Q: What does r2SCAN+rVV10 give for LaRuF7 [P21/c]?
A: The volume is 13.3 Å³ per atom.

Task: estimate the r2SCAN+rVV10 result for ZrO(NO3)2 [Pbcn].
Answer: volume 11.7 Å³ per atom

Q: What does DFT (r2SCAN) give for ZrGe2N4 [P-3m1]?
A: The volume is 12.2 Å³ per atom.

Q: What does hybrid DFT (HSE06) give for AgFe4F14 (silver iron fluoride) [P21/c]?
A: The volume is 12.6 Å³ per atom.

Q: What does r2SCAN+U give for Li3MnO4 (lithium manganese oxide) [Pnma]?
A: The volume is 10.6 Å³ per atom.

Task: estimate the r2SCAN+rVV10 result for Sb(BF4)F4 [Cmcm].
Answer: volume 12.8 Å³ per atom

Task: estimate the DFT (r2SCAN) result for GeNbO4 [P1].
Answer: volume 13.1 Å³ per atom

Task: estimate the DFT (r2SCAN) result for Sn2SiO6 [P21212].
Answer: volume 10.5 Å³ per atom

Q: What does DFT (r2SCAN) give for SrN2 (strontium nitride) [C2/c]?
A: The volume is 15.4 Å³ per atom.

Task: estimate the DFT (r2SCAN) result for Nb2MoZn6 intermetallic [Cmc21].
Answer: volume 14.3 Å³ per atom

Task: estimate the DFT (r2SCAN) result for V3Mn2Si3 (vanadium manganese silicide) [P63/mcm].
Answer: volume 12.5 Å³ per atom

Task: estimate the DFT (r2SCAN) result for Y2MgPdO5 [Pc].
Answer: volume 13.4 Å³ per atom